First-principles data

Al(N(CH3)2)Br* and Br* formation from Al(N(CH3)2)Br2* on the Al3Sc(111) surface terminated by aluminum and scandium by rev-vdW-DF2 (remark: this method puts whole depositions too far uphill) => surface reaction energy ΔE, each adsorbate in its own cell -0.19 eV
the reaction Ir(acac)(CO)* → Ir(CO)* + acac* on Al/Ir-terminated IrAl(110), acac: acetylacetonate by rev-vdW-DF2 (remark: this method puts whole depositions too far uphill) => surface reaction energy ΔE, each adsorbate in its own cell 0.06 eV
reaction MoH(EtCp)2* → Mo(EtCp)2* + H* on Mo(110) by optB88-vdW//rev-vdW-DF2 (remark: this method puts whole depositions too far uphill) => surface reaction energy ΔE, each adsorbate in its own cell -0.21 eV
bare Ru(0001), reaction Si(nPr)Cl3 → SiC3H7Cl* + Cl* + Cl* (in which further bonds part too; Si(nPr)Cl3 = trichloro(propyl)silane), 1.01 nm² cell by r2SCAN+rVV10 (remark: not checked against measurements; other bonds change too) => reaction energy from the separated reactants to the adsorbed products, with the surface annealed -4.07 eV
the reaction Ti(N(CH3)2)2(NH)Cl* → Ti(N(CH3)2)2NCl* + H* on N/Ti-terminated TiN(100) by r2SCAN+rVV10//rev-vdW-DF2 (remark: this method puts whole depositions too far uphill) => surface reaction energy ΔE, each adsorbate in its own cell 0.74 eV
SiOCH model surface of methylated a-SiO2 (2.8 Si-CH3/nm², 1.4 OH/nm²), reaction OH* + HCOOH → O2CH* + H2O, 1.45 nm² cell by r2SCAN+rVV10 (remark: not checked against measurements; one patch of a glass that a learned potential made; the slab may have a lower form) => reaction energy with the products still adsorbed, referenced to the separated reactants -0.32 eV, reaction energy from the separated reactants to the separated products 0.07 eV, by-product desorption energy 0.39 eV
reaction CH3CH2CHC* → CH3CHCHC* + H* on Si-terminated ZrSi2(021) (axes c < a < b) by optB88-vdW//rev-vdW-DF2 (remark: not checked against measurements) => surface reaction energy ΔE, each adsorbate in its own cell -0.31 eV
the reaction Mo((CH3)3CN)2(N(CH3)2)(NH)* → Mo((CH3)3CN)2(HN(CH3)2)N* on Mo/N-terminated β-Mo2N(001) by RPBE//rev-vdW-DF2 (remark: this method puts whole depositions too far uphill; the program warned about an electronic state) => surface reaction energy ΔE, each adsorbate in its own cell 0.90 eV
bare GaN(10-10), etch step HF(g) → F (on 1 Ga) + H (on 1 N) (HF splitting its H-F bond, starting over Ga and N), 0.99 nm² cell by r2SCAN+rVV10 (remark: not checked against measurements) => energy change on forming the product from the separated reactants -2.79 eV
hydroxylated m-ZrO2(-111) with 4.5 bridging OH/nm², reaction O-H* + Ru(EtCp)(NC4H4) → O-Ru(NC4H4)* + EtCpH (Ru(EtCp)(NC4H4) = (ethylcyclopentadienyl)(pyrrolyl)ruthenium), 1.33 nm² cell by HSE06-D3(BJ)//r2SCAN+rVV10 (remark: not checked against measurements) => reaction energy with the products still adsorbed, referenced to the separated reactants 0.11 eV, reaction energy from the separated reactants to the separated products 1.71 eV, net reaction energy with reactants and products at infinite separation and the surface annealed 1.03 eV, by-product desorption energy 1.60 eV
reaction step from RhF5* and AlH3F* to RhHF5* and AlH2F* on the Rh(111) facet by rev-vdW-DF2 (remark: this method puts whole depositions too far uphill; a bond is so stretched that an adsorbate may be little more than its pieces) => surface reaction energy ΔE, each adsorbate in its own cell 0.81 eV
otherwise H-covered Si(110), reaction SiH2Cl* → SiH* + HCl(g) (elimination from an adsorbed fragment; the group's Cl leaves with one of its own H atoms) at two bonded surface atoms (Si-SiH2Cl and Si-H), 1.25 nm² cell by ωB97M-V//r2SCAN+rVV10 with a CCSD(T) cluster correction (remark: not checked against measurements) => reaction energy including product desorption 3.09 eV, pre-desorption reaction energy (to adsorbed products) 3.00 eV, product desorption energy 0.09 eV
SiCO glass without hydrogen (carbon content 9 at.%, represented by Si42C10O64), reaction Si-C + HF → Si-F + H-C of one molecule with one Si-C bond, at one 1.89 Å bond picked as typical, with the attacked Si bonded to 2 O and 2 C, and the leaving C to 4 Si at angles of 84°, 103° and 112° to the bond by PBE0-D3(BJ) on r2SCAN+rVV10 geometries (remark: the same calculation in r2SCAN+rVV10 missed its lab check on reaction energies; the glass is a bond-switching model) => E(product) − E(empty glass) − E(free molecule) -0.25 eV
the reaction cyclo[CCCH2CH2CCHCH2CH]* → cyclo[CCCH2CHCCHCH2CH]* + H* on Ir(111) by optB88-vdW//rev-vdW-DF2 (remark: not checked against measurements) => surface reaction energy ΔE, each adsorbate in its own cell 0.13 eV
CN* dissociation to C* and N* on Mo5Si3(110) terminated by Si by rev-vdW-DF2 (remark: not checked against measurements) => surface reaction energy ΔE, each adsorbate in its own cell 0.07 eV
elementary step CHCO* + * → CCO* + H* on Cu(111) by r2SCAN+rVV10//rev-vdW-DF2 (remark: not checked against measurements) => surface reaction energy ΔE, each adsorbate in its own cell -0.14 eV
OSG (SiCOH) with one methyl group per three Si atoms (modeled as Si30C10O55H30), reaction Si-CH3 + H2O → Si-OH + CH4 of one molecule with one Si-CH3 bond, at one 1.83 Å bond picked for a low product, with the attacked Si bonded to 3 O and 1 C, and the leaving C to 3 H and 1 Si at angles of 109°, 112° and 113° to the bond by r2SCAN+rVV10 (remark: this method missed its lab check on reaction energies; the glass is a bond-switching model) => reaction energy (relative to the gas-phase molecule and pristine glass, by-product in the gas phase, negative if exothermic) -1.43 eV
elementary step *SiI3OH → *SiI2OH + *I on tetragonal-phase MoSi2(110) with mixed Mo/Si termination by RPBE//rev-vdW-DF2 (remark: not checked against measurements) => surface reaction energy ΔE, each adsorbate in its own cell -0.82 eV
Si0.5Ge0.5(100)-(2×1), with one H on each dimer atom, etch step (*Si)SiH3 + *Ge-H → *Si + *Ge + SiH4(g) (SiH4 leaving, with a neighbour's H; once the site has reacted with 2 H2), at the Si that starts bonded to H at 1.48, H at 1.48, H at 1.49 and Si at 2.35 Å, whose 2.35 Å bond breaks, 1.22 nm² cell by HSE06-D3(BJ)//r2SCAN+rVV10 with a ωB97M-V cluster correction (remark: not checked against measurements; may include the relief of strain in an etched pit; one random arrangement of the alloy) => reaction energy (to the adsorbed products, before desorption) 1.45 eV
adsorbate-free rutile-type TiO2(110), etch step *OH + *OH → *O + H2O(g) (H2O forming from OH and a neighbouring OH; once the site has reacted with 2 HBr), 1.15 nm² cell by r2SCAN+rVV10 (remark: not checked against measurements; sensitive to the slab's thickness; the initial surface may have a lower form) => net reaction energy after product desorption 2.30 eV, energy change of the surface reaction up to the adsorbed products, without desorption 0.53 eV
breakdown of SiH(CH3)3 already adsorbed on nickel (111) into SiH(CH3)2* and CH3* by RPBE//rev-vdW-DF2 (remark: not checked against measurements) => surface reaction energy ΔE, each adsorbate in its own cell -0.37 eV
pristine W(110), reaction HfCp(OMe)3 → Hf(OMe)3* + C5H5* (HfCp(OMe)3 = (cyclopentadienyl)trimethoxohafnium), 1.13 nm² cell by optB88-vdW//r2SCAN+rVV10 (remark: not checked against measurements) => reaction energy from the separated reactants to the adsorbed products, with the surface annealed -3.40 eV
H-elimination step cyclo[CH2CH2CH2CHCH]* → cyclo[CH2CH2CHCHCH]* + H* on an Co(0001) slab by optB88-vdW//rev-vdW-DF2 (remark: not checked against measurements) => surface reaction energy ΔE, each adsorbate in its own cell -0.04 eV
Rh(CH3)F5* + H* → RhF5* + CH4* step on the (110) surface of RhAl with mixed Al/Rh termination by optB88-vdW//rev-vdW-DF2 (remark: this method puts whole depositions too far uphill) => surface reaction energy ΔE, each adsorbate in its own cell -1.58 eV
clean amorphous InGaZnO4 surface, etch step (*Cl)(*O)2ZnCl → the surface without it + ZnCl2(g) (ZnCl2 leaving; once the site has reacted with 2 HCl), 1.16 nm² cell by RPBE//r2SCAN+rVV10 (remark: not checked against measurements; one patch of a glass that a learned potential made; other bonds change too) => net reaction energy after product desorption 0.36 eV
amorphous HfO2 with 6.7 OH per nm², carrying the product of O-H* + MoO2Cl2 → O-MoO2Cl* + HCl, reaction MoO2Cl* + H2 → MoHO2* + HCl, 1.19 nm² cell by r2SCAN+rVV10 (remark: not checked against measurements; one patch of a glass that a learned potential made; the gaseous product is hardly bound there) => reaction energy with the products still adsorbed, referenced to the separated reactants 1.32 eV
cleavage of surface-bound SiH into adsorbed H and Si atoms on the Ni/Si-terminated (111) facet of NiSi by RPBE//rev-vdW-DF2 (remark: not checked against measurements) => surface reaction energy ΔE, each adsorbate in its own cell -0.26 eV
the reaction Si3H8* + Cl* → SiH3SiH2SiH2* + HCl* on Si-terminated C49-TiSi2(021) (axes a < c < b) by optB88-vdW//rev-vdW-DF2 (remark: not checked against measurements; an adsorbate has partly split) => surface reaction energy ΔE, each adsorbate in its own cell 0.79 eV
otherwise clean (2×1)-Si(001) with a lone Sb atom right below the active site, reaction Cl* + H* → HCl(g) (recombinative desorption) at the two atoms of one dimer (Si-Cl and Si-H), 2.36 nm² cell by rev-vdW-DF2//r2SCAN+rVV10 (remark: not checked against measurements) => reaction energy including product desorption 2.63 eV
reaction Ru(acac)(CO)* → Ru(acac)* + CO* on Ru/Si-terminated CsCl-type RuSi(110), acac: acetylacetonate by rev-vdW-DF2 (remark: this method puts whole depositions too far uphill) => surface reaction energy ΔE, each adsorbate in its own cell 0.49 eV
amorphous Al2O3 with 7.2×10¹⁴ OH/cm², reaction HCOOH → O2CH* + H* (by O-H scission), 1.11 nm² cell by rev-vdW-DF2//r2SCAN+rVV10 (remark: not checked against measurements; one patch of a glass that a learned potential made; the slab has a lower form) => reaction energy from the separated reactants to the adsorbed products, with the surface annealed -1.35 eV
loss of one I atom from adsorbed AlHI to the Al/Co-terminated CoAl(110) surface, leaving AlH* and I* by r2SCAN+rVV10//rev-vdW-DF2 (remark: this method puts whole depositions too far uphill; the slab's lower magnetic state isn't used) => surface reaction energy ΔE, each adsorbate in its own cell -0.05 eV